Simulation summary

Crystal, System, Method, Remark, Result
a free-standing (001) film of 2 cation layers cut from tetragonal (P42/nmc) ZrO2, "indexed on a 3.6 × 3.6 × 5.2 Å cell, with 2 × (O replaced by 2 F) on each face per 26 Å² cell", r2SCAN+rVV10, "not checked against measurements; the film left that phase as it relaxed, and what it became depends on the search", "avg. bond length (cation layer no. 1 from the surface, top/bottom avg.) 2.105 angstrom"
"freestanding HfO₂ membrane with (001) faces and 8 cation layers, derived from the monoclinic P21/c polymorph", nothing adsorbed on either face, r2SCAN+rVV10, not checked against measurements, "avg. bond length (cation layer no. 1 from the surface, top/bottom avg.) 2.055 angstrom; avg. bond length (cation layer no. 2 from the surface, top/bottom avg.) 2.115 angstrom; avg. bond length (cation layer no. 3 from the surface, top/bottom avg.) 2.122 angstrom; avg. bond length (cation layer no. 4 from the surface, top/bottom avg.) 2.123 angstrom"
"freestanding Hf₀.₅Zr₀.₅O₂ membrane with (100) faces and 6 cation layers, derived from the monoclinic P21/c polymorph", "Hf planes alternating with Zr planes, no capping or adsorbates", r2SCAN+rVV10, not checked against measurements, "avg. bond length (cation layer no. 1 from the surface, top/bottom avg.) 2.078 angstrom; avg. bond length (cation layer no. 2 from the surface, top/bottom avg.) 2.130 angstrom; avg. bond length (cation layer no. 3 from the surface, top/bottom avg.) 2.135 angstrom"
"wurtzite GaN (112̄0) slab model (space group P63mc, 10 cation layers, no substrate)", each surface carrying 4 added H₂O per 29 Å², r2SCAN+rVV10, not checked against measurements, "avg. bond length (cation layer no. 1 from the surface, top/bottom avg.) 1.889 angstrom; avg. bond length (cation layer no. 2 from the surface, top/bottom avg.) 1.920 angstrom; avg. bond length (cation layer no. 3 from the surface, top/bottom avg.) 1.947 angstrom; avg. bond length (cation layer no. 4 from the surface, top/bottom avg.) 1.948 angstrom; avg. bond length (cation layer no. 5 from the surface, top/bottom avg.) 1.948 angstrom"
"free-standing α-Al₂O₃(112̄0) slab (corundum, R3̄c) with 4 cation layers", "indices defined for lattice constants 4.8, 4.8, 13.0 Å, nothing adsorbed", r2SCAN+rVV10, not checked against measurements, "avg. bond length (cation layer no. 1 from the surface, top/bottom avg.) 1.852 angstrom; avg. bond length (cation layer no. 2 from the surface, top/bottom avg.) 1.899 angstrom"
a free-standing (100) film of 12 cation layers cut from rock salt (Fm-3m) MgO, bare, r2SCAN+rVV10, not checked against measurements, "avg. bond length (cation layer no. 1 from the surface, top/bottom avg.) 2.091 angstrom; avg. bond length (cation layer no. 2 from the surface, top/bottom avg.) 2.097 angstrom; avg. bond length (cation layer no. 3 from the surface, top/bottom avg.) 2.093 angstrom; avg. bond length (cation layer no. 4 from the surface, top/bottom avg.) 2.093 angstrom; avg. bond length (cation layer no. 5 from the surface, top/bottom avg.) 2.093 angstrom; avg. bond length (cation layer no. 6 from the surface, top/bottom avg.) 2.093 angstrom"